{"formula": "Si dangling bond (backed by two C and one N) with added NH2 near the interface of nitrided SiO2 on 4H-SiC(11-20)", "case": "site 0.7 Å into 4H-SiC from slab interface 1", "xc": "HSE06", "remark": "one site in one model; shallow levels aren't counted; a lower structure may be missing; its depth differs with its charge", "stable charge state across the 4H-SiC band gap [e]": 0.00}